DFT results

Crystal; Symmetry; Case; Method; Result
gamma-Ti3O5; -; -; HSE06; near-Fermi-level density of states (DOS, window half-width ≈ 0.4 eV) 0.273 states/eV per atom
CdZn2P2; C2/m; -; SOGGA; near-Fermi-level density of states (DOS, window half-width ≈ 0.4 eV) 0.146 states/eV per atom
Nb5Mo4; I4/mmm; (110) facet, thickness t = 20.4 Å; r2SCAN; workfunction 4.53 eV
La6PS5; C2/m; (010) surface, 18.6 Å film; PBEsol; γ_surf 1.05 J m-2